PBE predicts that cubic LaPb3 (Pm-3m) (in the unit cell of LaSn3) has a mean distance to the nearest neighbour of 3.404 Å and a mean distance from the Pb site to its 12 nearest neighbours of 3.404 Å.
PBEsol gives monoclinic InAl7N8 (Cm) (+1.6% uniaxial deformation along [100], cell otherwise fixed) a mean distance to the nearest neighbour of 1.911 Å, a shortest distance from In to its first shell of neighbours of 2.075 Å and a longest distance from In to its first shell of neighbours of 2.151 Å.
r2SCAN gives β-quartz SiO2 (+2% uniaxial deformation along [0001], cell otherwise fixed) a mean distance to the nearest neighbour of 1.617 Å, a shortest distance from O to its first shell of neighbours of 1.617 Å and a longest distance from O to its first shell of neighbours of 1.617 Å.
PBE predicts that orthorhombic HfTi2Ni3Sn3 (Imm2) (+1.6% uniaxial deformation along [001], cell otherwise fixed) has a mean distance to the nearest neighbour of 2.584 Å, a shortest distance from Ni to its first shell of neighbours of 2.566 Å and a longest distance from Ni to its first shell of neighbours of 2.674 Å.
r2SCAN gives orthorhombic ScPb2NbO6 (Pmm2) (+1.6% uniaxial deformation along [010], cell otherwise fixed) a mean distance to the nearest neighbour of 2.045 Å and a longest distance from Nb to its first shell of neighbours of 2.034 Å.
PBEsol gives monoclinic ScInS2Se (P2/m) (in the unit cell of ScGaS2Se) a mean distance to the nearest neighbour of 2.526 Å and a mean distance from the In site to its 4 nearest neighbours of 2.490 Å.
PBEsol gives Ga4PAs2Sb (R3m) (on the lattice of Al4PAs2Sb) a mean distance to the nearest neighbour of 2.449 Å and a mean distance from the Ga site to its 4 nearest neighbours of 2.492 Å.
PBEsol gives rhombohedral Pb4SnSe5 (R-3m) (in the unit cell of Pb4SnS5) a mean distance to the nearest neighbour of 2.927 Å and a mean distance from the Se site to its 6 nearest neighbours of 2.935 Å.
PBEsol gives alpha-Ga4GeO8 (biaxially strained by +2% in the (010) plane, cell otherwise fixed) a mean distance to the nearest neighbour of 1.878 Å, a shortest distance from Ga to its first shell of neighbours of 1.837 Å and a longest distance from Ga to its first shell of neighbours of 2.134 Å.
LDA predicts that rhombohedral InBAsSb (R3m) (in the unit cell of GaBAsSb) has a mean distance to the nearest neighbour of 2.235 Å and a mean distance from the In site to its first shell of neighbours of 2.683 Å.
PBEsol predicts that rock-salt BaTe (Fm-3m) (-4.5% uniaxial strain along [111], other dimensions held) has a mean distance to the nearest neighbour of 3.433 Å, a shortest distance from Te to its first shell of neighbours of 3.433 Å and a longest distance from Te to its first shell of neighbours of 3.433 Å.
r2SCAN predicts that tetragonal VWO5 (I4mm) (in the unit cell of SnWO5) has a mean distance to the nearest neighbour of 1.897 Å and a mean distance from the V site to its 5 nearest neighbours of 1.929 Å.
PBEsol predicts that orthorhombic Fe3C (Pnma) (biaxially strained by +1.5% in the (100) plane, cell otherwise fixed) has a mean distance to the nearest neighbour of 1.960 Å, a shortest distance from Fe to its first shell of neighbours of 1.947 Å and a longest distance from Fe to its first shell of neighbours of 1.979 Å.
PBE+D3(BJ) gives VSn2S2Se4 (Cm) (+2.25% biaxial strain in the (001) plane, other dimensions held) a mean distance to the nearest neighbour of 2.553 Å, a shortest distance from V to its first shell of neighbours of 2.307 Å and a longest distance from V to its first shell of neighbours of 2.611 Å.
r2SCAN predicts that orthorhombic Sr3ZrTi2O9 (Cmmm) (biaxially strained by -2.25% in the (001) plane, cell otherwise fixed) has a mean distance to the nearest neighbour of 2.082 Å, a shortest distance from Ti to its first shell of neighbours of 1.893 Å and a longest distance from Ti to its first shell of neighbours of 2.008 Å.
PBEsol predicts that SnSiO4 (Cmmm) (on the lattice of GeSiO4) has a mean distance to the nearest neighbour of 1.754 Å and a mean distance from the Sn site to its 6 nearest neighbours of 1.948 Å.